Computed values

NaSr$_{2}$Pb$_{2}$B$_{3}$N$_{6}$ [Fmmm] by HISS (remark: doubtful: the cell and its end members may not have kept one structure) → energy of mixing from NaSr4B3N6 and NaPb4B3N6 in the Im-3m structure -8.034 meV/atom